a regular As-As bond near the interface of Al2O3 on As-terminated In0.5Ga0.5As(001), 1.2 Å into the In0.5Ga0.5As from interface 2, the lower As-terminated (001) face of In0.5Ga0.5As against Al2O3, at a site bonded to 1 Al + 1 As + 1 Ga + 1 In / HSE06 (remark: one site in one model; shallow levels aren't counted; a lower state of another sort isn't counted) / stable charge across the gap of In0.5Ga0.5As 0.00 e